Computed values

Crystal  System  Functional  Remark  Result
hydroxylated α-cristobalite SiO₂(101) (single silanols, 4.9 OH/nm²)  band of the Si-O stretch of OH bonded to Al and Si (one mode per cell) at the reacting site after the step O-SiMe3* + AlMe2(OiPr) → O-AlMe(OiPr)* + SiMe4 (earlier: SiMe3(NMe2) binds at O-H and loses NMe2 as HNMe2), cell covering 1.6 square nanometres  rev-vdW-DF2  not checked against measurements; the product may have lower forms; less sure, as it couples to atoms that were held  IR intensity per cell with the field normal to the surface 38 km/mol
(-111)-oriented monoclinic HfO₂ after surface hydroxylation (2.3 × 10¹⁴ terminal and 2.3 × 10¹⁴ bridging OH groups/cm²)  surface Hf atom (bonded to 6 O, and to I of the adsorbate; 1.9 Å below the adsorbate-free surface's top heavy atom) beside intact adsorbed HI, surface concentration Γ = 0.76 nm⁻²  PBEsol ΔSCF on r²SCAN+rVV10 geometries  its lab check passed, but had no case like this; its calibration, in a metal, may not carry over; at best metastable, as a reacted form is lower; less sure for a transition metal in a compound  binding energy E_b of the hafnium 4f7/2 level with respect to the vacuum level of the surface without adsorbates (calibrated to one measured line) 21.12 eV
alpha-GaN  interstitial Ir atom, charge +2, spin 1/2, about Cs symmetry, nucleus: Ga with 4 N at 1.89 to 2.12 Å and 1 Ir at 2.54 Å, 2.54 Å from the atom with the most spin  PBEsol on HSE06 geometries  this charge is never the stable one  nuclear quadrupole coupling constant (NQCC) of gallium-69 51.2 MHz; spin density integrated over the atom's Voronoi cell 0.008 electrons
gaseous FeH2  name: iron dihydride  binary-encounter-Bethe (BEB) theory on G0W0 levels//ωB97X-D3(BJ)  not checked against measurements  peak electron-impact total ionization cross section (TICS) 4.87 Å²; incident electron energy at maximum ionization cross section 72 eV